DFT results

[LAK ΔSCF on r2SCAN geometries] amorphous InGaZnO4 (cooled at 270 K/ps), O atom (of a hydroxyl; neighbours In at 2.15 Å (which has 5 O), In at 2.19 Å (6 O); H at 0.972 Å; 0.97 Å from the defect) at interstitial H (charge +1; as a hydroxyl; nearest metals Zn at 2.6 Å, In at 2.6 Å, In at 2.7 Å, Ga at 3.4 Å and Ga at 3.4 Å) (remark: a learned potential made the glass; without the cell's charged background, about 0.2 eV higher per unit of positive charge): core-level O 1s binding-energy shift (relative to its element's mean in the defect-free film) = 1.88 eV